When cubic Pd<sub>3</sub>Gd(111) surface in Pm-3m (slab thickness = 7.1 Å) is calculated with DFT-PBEsol (remark: doubtful), the spin polarisation near the Fermi level is 7.23 %.
We ran GW (G0W0 from PBE) on tetragonal ordered SrSe<sub>0.5</sub>S<sub>0.5</sub> in P4/mmm and found that its calculated band gap is 3.69 eV.